Computed values

With hybrid DFT (HSE06), we obtain for a Cr-for-Si substitution in 3C-silicon carbide (3C polytype, charge 0, spin 1, about Td symmetry, nucleus: Si with 4 C at 1.88 to 1.89 Å, 3.09 Å from the atom with the most spin, mean of 12 alike) (remark: the isotropic part lacks core polarization) a ²⁹Si a_iso of -14.3 MHz and a ²⁹Si dipolar hyperfine coupling T (A∥ = a_iso + 2T) of -1.07 MHz.

Calculations on Au on Si's site next to Bi on Si's site in diamond cubic Si (space group Fd-3m) (charge -1, spin 1/2, about C1 symmetry, nucleus: Si with 3 Si at 2.32 to 2.36 Å and 1 Au at 2.37 Å, 3.91 Å from the atom with the most spin) with DD-PBE0 on HSE06 geometries (remark: the isotropic part lacks core polarization) yield a ²⁹Si a_iso of -69.0 MHz and a ²⁹Si dipolar hyperfine coupling T (A∥ = a_iso + 2T) of -19.1 MHz.

With r²SCAN on HSE06 geometries, we obtain for an Ag-for-Si substitution in β-silicon nitride (space group #176) (charge 0, spin 3/2, about Cs symmetry, nucleus: Si with 4 N at 1.71 to 1.74 Å, 4.13 Å from the atom with the most spin, mean of 2 alike) (remark: the isotropic part lacks core polarization) a ²⁹Si a_iso of 5.26 MHz and a ²⁹Si dipolar hyperfine coupling T (A∥ = a_iso + 2T) of -0.47 MHz.